## electron-impact appearance of Fe(CO)3⁺ from gaseous Fe(CO)3(thf), with neutral THF and 2 e⁻ as co-products, thf: tetrahydrofuran
B2GP-PLYP-D3(BJ)//ωB97X-D3(BJ) results
remark: not checked against measurements; spin-contaminated
thermochemical threshold energy at 0 K: 7.94 eV

## *CH3CH(CH3)OH → *CH3C(CH3)OH + *H on Ru(0001) predosed with fluorine to 11.8 atoms nm⁻², periodic surface cell of 1.02 square nanometres
harmonic transition-state theory on rev-vdW-DF2 results
remark: this method missed its lab check on clean surfaces' barriers; the barrier may be too high, as the path starts above the reactants' lowest state; the barrier may be too low, as DFT didn't follow the whole path; any barrier to entering the layer is left out; may be too fast, as any rise to the separated fragments isn't counted
log10 of the reaction probability per collision from the gas (300 °C, if the layer doesn't block it): -2.4

## V2AlC (P63/mmc), Ta on Al's site
optB86b-vdW on r2SCAN geometries results
remark: not checked against measurements
solution energy (against bulk Ta and bulk Al): 0.99 eV

## the reaction Si2H6* → SiH3SiH2* + H* on Si-terminated MnP-type RhSi(011) (axes b < a < c) precovered with 4.4 PF3 per nm², 1.58 nm² cell
harmonic transition-state theory on RPBE//rev-vdW-DF2 results
remark: an adsorbed state may be short-lived
log10 of the backward rate constant in s⁻¹ (300 °C, per site at unit coverages): 10.7

## Zn transport along the coincidence interface of Cu(111) with β-Si3N4(0001), lattices matched 9:1 by surface cells, in-plane rotation 0°, Si3N4 lattice strained to fit by -0.3% and -0.3%
r²SCAN results
remark: this method missed its lab check; an idealized interface; may depend on the cell's width
activation energy in the easiest direction minus the bulk's: -0.25 eV
activation energy in the easiest direction minus the bulk's, plus the segregation energy: -0.37 eV

## antiferrodistortive strontium titanate, rhodium substituting for titanium (RhTi), overall spin moment 1 μB when the defect charge is 0, 0 μB when it is -1
HISS results
remark: depends on the cell's size; may include a distortion of the host itself; such barriers missed their lab check, and real ones can be far lower
classical capture barrier from the configuration-coordinate curves (electron capture at charge 0): 0.65 eV
Marcus capture barrier (electron capture at charge 0): 0.64 eV
Marcus capture barrier (hole capture at charge -1): 0.11 eV

## Al3V (I4/mmm), interstitial N next to a vacancy of Al, vacancy on the 2b Al site, D022 structure
r²SCAN results
remark: not checked against measurements
formation energy relative to that of N's most stable site (extreme Al-rich limit, where a native defect costs no energy): 1.78 eV
formation energy relative to that of N's most stable site (extreme V-rich limit, where a native defect costs no energy): 0.17 eV
formation energy relative to that of N's most stable site (chemical potentials midway between their two extremes): 0.57 eV

## amorphous In-Zn oxide (In:Zn = 1:5), O atom (bonded to 2 In and 2 Zn at 1.95 to 2.25 Å), defect-free, quenched sample 6
LAK on r2SCAN geometries results
remark: such values missed their lab check; a learned potential made the glass; the sign means little, as η is near 1
quadrupole coupling C_Q of ¹⁷O: -2.02 MHz